Simulation summary

| Crystal | Case | Functional | Remark | Result |
|---|---|---|---|---|
| reaction Ru(tmm)* + O* → Ru(CH2C(CH)CH2)* + OH* on Ru(10-11) | tmm: trimethylenemethane | RPBE//rev-vdW-DF2 | this method puts whole depositions too far uphill | energy change of the surface reaction, each species adsorbed on its own 0.47 eV |
| amorphous SiO2 with 4.1 OH/nm² | reaction O-H* + O-SiPh(OMe)2* → (O)2SiPh(OMe)* + MeOH (later ligand exchange; following O-H* + SiPh(OMe)3 → O-SiPh(OMe)2* + MeOH; the grafted Si is bonded to one O of the surface), slab model with a 1.45 nm² lateral cell | rev-vdW-DF2//r2SCAN+rVV10 | not checked against measurements; one patch of a glass that a learned potential made | E_rxn to the isolated products, best site sampled 0.78 eV |